Formula, Symmetry, System, Functional, Remark, Result
rutile germanium dioxide, -, "Zn_Ge, charge -1, spin 1/2, about D2h symmetry, nucleus: Ge with 6 O at 1.87 to 1.91 Å, 5.74 Å from the atom with the most spin, mean of 2 alike", HSE06, the isotropic part lacks core polarization, a_iso(⁷³Ge) 1.04 MHz; ⁷³Ge anisotropic hf coupling A_aniso (A∥ = A_iso + 2A_aniso) -0.01 MHz
low-cristobalite SiO2(101) (single-silanol coverage: 4.9 nm⁻²), -, "band of the Si-O stretch of OH bonded to Si (2 modes per cell) at the reacting site before the step Hf-O-H* + GaMe3 → Hf-O-GaMe2* + CH4 (earlier: HfCl4 binds at O-H and loses Cl as HCl, then H2O replaces the grafted group's Cl with OH, releasing HCl (three times)), 1.6 nm² cell", r²SCAN+rVV10, not checked against measurements, IR band intensity per simulation cell (electric field along the surface normal) 110 km/mol
H-terminated Si(110) except at the reaction site, -, "reaction SiHCl3(g) → SiCl3* + H* (dissociative adsorption) at two top atoms that face each other across a trough (bare Si and bare Si), 1.25 nm² cell", RPBE//r²SCAN+rVV10, not checked against measurements, "energy of adsorption before reaction, with negative values for bound states 0.28 eV; energy of the product relative to the separated reactants -1.52 eV"
reaction Si2Cl6* → 2 SiCl3* on Ni/Si-terminated NiSi(111) precovered with 1.9 acac per nm², -, "1.54 nm² cell, acac: acetylacetonate", rev-vdW-DF2, this method missed its lab check on clean surfaces' barriers; DFT didn't follow the whole path; the clean surface's cell may differ in width; the clean surface's value is doubtful; further bonds break past the saddle; it binds differently on the clean surface, "transition-state destabilisation relative to the clean surface, both energies referenced to the gas (positive = less stable) 0.36 eV"
carbon-doped oxide (SiCOH) with one CH3 per Si (amorphous Si22C22O33H66 model), -, "reaction Si-CH3 + CH3OH → Si-OCH3 + CH4 of one molecule with one Si-CH3 bond, at one 1.84 Å bond picked as typical, with the attacked Si bonded to 3 O and 1 C, and the leaving C to 3 H and 1 Si at angles of 110°, 111° and 113° to the bond, at the transition state", r²SCAN+rVV10, the glass is a bond-switching model, wavenumber of the imaginary mode with the remaining glass immobilised 1011 cm-1; d(Si–C) between the attacked and leaving atoms 2.24 angstrom; distance between the attacked Si and the O of the molecule 1.84 angstrom; r(O_mol···H_transferred) 1.15 angstrom; internuclear distance r from the migrating H to the leaving-group C 1.43 angstrom
cubic diamond (carbon), -, "Re_C, net spin 1 μB at charge 0 and 0 μB at charge -1", r2SCAN, -, mass-weighted displacement ΔQ between charge states 0 and -1 0.18 amu^½ Å; maximum displacement of any atom between the q = 0 and q = -1 geometries 0.01 angstrom
indium phosphide, -, "Cr_In, in its lowest form at each charge", DD-r²SCAN, -, isotropic elastic dipole in charge state +1 with the Fermi level at the VBM (positive for lattice expansion) -5.3 eV
a-InGaZnO (In:Ga:Zn = 2:1:1), -, "O atom (bonded to 2 In and 1 Ga; 3.97 Å from the defect) at an O vacancy holding two H (charge 0; as two H on metals; the missing O was bonded to 3 In; nearest metals In at 1.9 Å, In at 2.1 Å, In at 2.3 Å, In at 3.1 Å and Ga at 3.4 Å)", r2SCAN, not checked against measurements; a learned potential made the glass; with the core hole its sign may differ, initial-state contribution to the O 1s binding energy shift from the average over O atoms in the defect-free film -0.47 eV; initial-state O 1s core-level binding energy shift relative to the same atom in the defect-free structure 0.06 eV
Hf2Si2O5N2 glass, -, "reaction Hf-O + HBr → Hf-Br + H-O of one molecule with one Hf-O bond, at one 2.01 Å bond picked for a low transition state, with the attacked Hf bonded to 5 O and 1 N, and the leaving O to 1 Si and 2 Hf at angles of 94° and 162° to the bond", r²SCAN+rVV10, this method missed its lab check on reaction energies; a learned potential made the glass; other bonds change too; the search is unsure in glasses with a metal; the molecule falls apart with no barrier, ΔEr with respect to the isolated gas molecule and the empty glass host (exothermic if < 0) 0.09 eV
the aqueous cleavage of the Sc-O bond of Sc(OH)F(H2O)-OSc(OH)2(H2O) (a cluster model of Sc2O3) by H2O2 (keeping its O-O bond), -, "3 further explicit waters, etchant at 1 mol/L, a path on which the metal first binds the new group", ωB97M-V/SMD//B3LYP-D4, "this method missed its lab check; the metal has fewer neighbors than in many solids, so may react far more easily than its film; the metal may hold too few waters; ωB97M-V's barriers on metals are below measured ones; forms with a further bridge, which can be much lower, were left out", "free energy of activation ΔG_act (25 °C, max. rise from reactants or any prior minimum, even off-path) 46.4 kJ/mol; decadic logarithm of the Eyring–Polanyi rate per bond in s⁻¹ at 25 °C with etchant at 1 mol dm⁻³ 4.7"
non-crystalline InGaZnO4 formed by cooling at 270 kelvin per picosecond, -, "O atom (neighbours Zn at 1.96 Å (which has 4 O), In at 2.03 Å (5 O), In at 2.13 Å (6 O)), defect-free, quenched sample 6, 1 eV broadening, energy scale calibrated to ZnO's measured peak", r²SCAN with half a core hole, such values missed their lab check; a learned potential made the glass, O K-edge absorption onset at a cross section of 0.25 Mb 530.85 eV; absorption-weighted mean photon energy ⟨E⟩ at the O K edge from 528 to 548 eV 538.19 eV; O K-edge XAS peak position (1st of 3 peaks) 533.2 eV; O K-edge absorption peak energy (2nd of 3 peaks) 538.4 eV; O K-edge absorption peak energy (3rd of 3 peaks) 545.1 eV
a-In-Zn-O (cation ratio In:Zn = 1:5), -, "O atom (bonded to 4 Zn at 1.91 to 2.14 Å), defect-free, quenched sample 5", r2SCAN, such values missed their lab check; a learned potential made the glass, ¹⁷O QCC (C_Q) 2.86 MHz; quadrupole asymmetry parameter η 0.67
splitting of the adsorbed aluminum acetylacetonate complex Al(acac)I2 into surface-bound Al(acac)I and I species on IrAl(110) terminated by a mixed Al–Ir plane, -, acac: acetylacetonate, RPBE//rev-vdW-DF2, this method puts whole depositions too far uphill, "energy change of the surface reaction, each species adsorbed on its own -0.77 eV"
inward diffusion of F at the Ru(0001) surface, -, "the most weakly bound atom of an adsorbed layer of 5.2 F atoms/nm² (3 per cell), with the others left on the surface, from its most stable site on the surface to that 2.15 to 4.3 Å deep", BEEF-vdW + harmonic transition-state theory on rescaled rev-vdW-DF2 geometries and vibrations, not checked against measurements; the saddle leads to a state with a displaced host atom; the saddle leads to a state with another adatom moved, rate constant at 200 °C expressed as log₁₀(k/s⁻¹) -68.6; rate constant at 300 °C expressed as log₁₀(k/s⁻¹) -54.7; rate constant at 400 °C expressed as log₁₀(k/s⁻¹) -44.8
Mo((CH3)3CN)2(N(CH3)2)2* → Mo(CH3C(CH2)(CH3)N)((CH3)3CN)(N(CH3)2)2* + H* on Mo(321) with 5.4 CH3/nm² preadsorbed, -, 1.67 nm² cell, rev-vdW-DF2, "this method missed its lab check on clean surfaces' barriers; the layer rearranges into a higher form than its reference, and a lower one may exist; the search may have missed a lower arrangement of the layer", "TS energy vs. gas-phase reactant -1.20 eV; transition-state destabilisation relative to the clean surface, both energies referenced to the gas (positive = less stable) 2.88 eV"
gas-phase H2O activation by RuCl2(CO)2 through oxidative addition to yield RuH(OH)Cl2(CO)2, -, -, r²SCAN-D4//ωB97X-D3(BJ), the same calculation in ωB97M-V missed its lab check on activation energies, singlet TS enthalpy relative to isolated reactants (T = 298 K) 106.6 kJ/mol
ordered In0.125Al0.875N, Cm, "Li_In, an ordered alloy", r2SCAN, this charge state isn't settled, Bader charge on Li for defect charge state q = +3 0.87 e; Bader charge on Li for defect charge state q = -2 0.87 e
polar orthorhombic (Pca21) Hf0.5Zr0.5O2 with Al on 12.5% of the cation sites and Mo on 6.25% of the cation sites, -, "stress-free, one quasi-random Hf13Zr13Al4Mo2O64 cell, uniform polarization reversal with the polar and spacer layers swapping roles", PBEsol, the same calculation in r2SCAN+rVV10 missed its lab check; another path to the same state is lower; real films switch at far lower fields, "intrinsic coercive field from max. dE/dP along the path, forward switching 5.8 MV/cm; intrinsic coercive field from the maximum slope of the switching path, backward 8.7 MV/cm"
palladium silicide, P-62m, "vacancy-mediated Cd diffusion, on Pd's site, paired with a vacancy of Pd", r2SCAN, this method missed its lab check, activation energy of diffusion at a fixed vacancy concentration 1.14 eV
product complex of the gas-phase ligand exchange Ru(acac)2(CO)2 + SiH(CH3)3 → RuH(acac)(CO)2 + Si(CH3)3(OC(CH3)(CHC(CH3)(O))), -, singlet; acac: acetylacetonate, PBE0-D3(BJ)//ωB97X-D3(BJ), not checked against measurements, enthalpy relative to the separated reactants at 298 K -33.4 kJ/mol
cadmium telluride, F-43m, "in tension along [211], other stresses relaxed", RPBE, the same calculation in r2SCAN missed its lab check, ideal strength in tension (first peak of the true stress vs. strain curve) 4.21 GPa
amorphous Ga-Zn oxide (Ga:Zn = 2:1), -, "Zn atom (bonded to 3 O; to 4 O without the defect; 2.70 Å from the defect) at an O vacancy (charge +2; the missing O was bonded to 2 Ga and 2 Zn; nearest metals Ga at 2.2 Å, Zn at 2.4 Å, Ga at 2.4 Å, Zn at 2.7 Å and Zn at 2.8 Å)", LAK on r²SCAN geometries, such values missed their lab check; a learned potential made the glass, electric quadrupole interaction constant C_Q(⁶⁷Zn) 55.7 MHz
4H-SiC, P63mc, "P on C's site next to a vacancy of C, 4H polytype, charge +1, Cs symmetry", r2SCAN, -, mean separation of the defect's phosphorus atom from 3 neighbouring silicon atoms 2.169 angstrom; total spin moment m_spin 0 Bohr magnetons
monoclinic hafnium oxide, -, "B_Hf, charge +3, B relaxed off the site, like an interstitial beside a vacancy, no free-carrier scattering, 1e20 defects/cm³, averaged over directions", r²SCAN + T-matrix and Boltzmann transport, this method missed its lab check on dopants that give free carriers; the defect's scattering is probably a little low; the host's anharmonic force constants fit less well than usual, phonon thermal conductivity at 300 K with mean free paths limited to 20 nm by boundary scattering 4.17 W/(m·K); phonon thermal conductivity at 300 K with mean free paths limited to 100 nm by boundary scattering 5.90 W/(m·K); phonon thermal conductivity at 300 K with mean free paths limited to 1000 nm by boundary scattering 7.97 W/(m·K)